Calculated properties

We ran RPBE//rev-vdW-DF2 on the reaction ScCp2Cl(g) + 2 SiH4(g) → ScSi(s) + 2 CpH(g) + SiH3Cl(g) + 3/2 H2(g) (remark: this method missed its lab check, putting depositions too far uphill) and found that its electronic reaction energy ΔE<sub>r</sub> is 1.55 eV, its ΔG at 200 °C with each gas at 1 bar is 0.63 eV, its ΔG at 300 °C with each gas at 1 bar is 0.44 eV and its ΔG at 400 °C with each gas at 1 bar is 0.24 eV. When the reaction MoO2(acac)2(g) + 3 BH3(g) → Mo(s) + 2 CH2CCHCCH(g) + 3 BH2OH(g) + 3 H2O(g) (acac: acetylacetonate) is calculated with rev-vdW-DF2 (remark: this method missed its lab check, putting depositions too far uphill), the electronic reaction energy ΔE<sub>r</sub> is 4.14 eV, the ΔG at 200 °C with each gas at 1 bar is 0.58 eV, the ΔG at 300 °C with each gas at 1 bar is -0.15 eV and the ΔG at 400 °C with each gas at 1 bar is -0.87 eV.